When the (10-10) facet of VMoP2 (space group P-3m1) (5.4 Å film) is calculated with AM05, the DOS near E_F (about ±0.2 eV) is 0.684 states/eV per atom.
We ran vdW-DF3-opt1 on a (001) thin film of InSn2 (about 7 Å thick) (remark: doubtful) and found that its DOS near E_F (about ±0.2 eV) is 0.657 states/eV per atom.